{"compound": "MoFe3Si2", "space_group": "P4/mmm", "system": "+1.6% uniaxial strain parallel to [001]", "method": "DFT-PBEsol", "remark": "without LO-TO splitting", "maximum zone-center phonon frequency (no LO-TO splitting) [cm^-1]": 424}